Simulation summary

DFT (r2SCAN) run on SiO2 on Si(001) (model 3), Si dangling bond (backed by three Si, a centre of the Pb family) with Al in place of the Si near the interface, 0.9 Å into the Si from interface 1 (remark: one site in one model; one charge is only metastable; the same calculation in HSE06 missed its lab check) finished: ε(0/-1) − E_VBM, Si = 1.09 eV
DFT (r2SCAN) run on interstitial H near the interface of HfO2/SiO2 on Si(001) (model 2), 0.6 Å into the Si from interface 4, the lower (001) face of Si against SiO2, bonded to 1 O at charge +1, bonded to 1 Hf + 1 Si at charge -1 (remark: one site in one model; one charge is only metastable; its depth differs with its charge; the same calculation in HSE06 missed its lab check) finished: ε(+1/0) − E_VBM, Si = 1.36 eV, ε(0/-1) − E_VBM, Si = -0.05 eV
DFT (r2SCAN) run on regular Si-Si bond with added H and OH near the interface of Si4O5N2 on Si(001), 0.1 Å into the amorphous Si4O5N2 from interface 2 (remark: one site in one model; one charge is only metastable; a lower structure may be missing; its depth differs with its charge; the same calculation in HSE06 missed its lab check) finished: ε(+2/+1) − E_VBM, Si = -0.14 eV, ε(+2/0) − E_VBM, Si = -0.62 eV, ε(+1/0) − E_VBM, Si = -1.10 eV
HISS run on O_i in the interfacial region of Al2O3 on Si(001), 0.6 Å into the Si from interface 2, the lower (001) face of Si against Al2O3, bonded to 2 Si at charge 0, bonded to 2 Al at charge -2 (remark: one site in one model; one charge is only metastable; not converged with the cell's size; its depth differs with its charge; the same calculation in HSE06 missed its lab check) finished: ε(0/-1) − E_VBM, Si = 2.45 eV, ε(0/-2) − E_VBM, Si = 1.62 eV
TASK run on P on Si's site with added H near the interface of HfO2 on Si(001), 0.4 Å into the Si from interface 1, the upper (001) face of Si against HfO2 (remark: one site in one model; includes a wider rearrangement of the stack; the same calculation in HSE06 missed its lab check) finished: ε(0/-2) − E_VBM, Si = 0.47 eV
TASK run on V_Si + 3 H near the Si3N4/Si(001) interface, 3.8 Å into the Si from interface 1 (remark: one site in one model; one charge is only metastable; the same calculation in HSE06 missed its lab check) finished: ε(+1/0) − E_VBM, Si = -0.04 eV